compound  symmetry  case  method  remark  result
AuCuAl2Se4  I-4, no. 82  +3.38% shear strain between [100] and [001]  HSE06 hybrid DFT  without LO-TO splitting  highest-frequency Γ mode without LO–TO splitting 369 cm⁻¹
LaGaAl3  I4mm, no. 107  -  DFT (PBEsol)  without LO-TO splitting  highest-frequency Γ mode without LO–TO splitting 345 cm⁻¹
Cs6OTe2  Fm-3m, no. 225  -  DFT (PBEsol)  -  harmonic mean of the directional hole effective masses 0.532 m0; G_VRH 8.73 GPa; VRH Young's modulus 21.47 GPa; elastic constant C11 24.25 GPa; elastic constant C12 7.69 GPa
Cu7P  Fm-3m, no. 225  -  RPA@r2SCAN  -  formation enthalpy 0.0 eV/atom